Simulation summary

Within r2SCAN+rVV10, Ag(C6H6N4)(PF6) (space group P-1) is found to have an energy separation between the two highest valence bands of 0.64 eV.
Ag3 As2 O8 Sc1 (space group C2/m) was studied in r2SCAN meta-GGA, where its energy separation between the two highest valence bands equals 0.53 eV.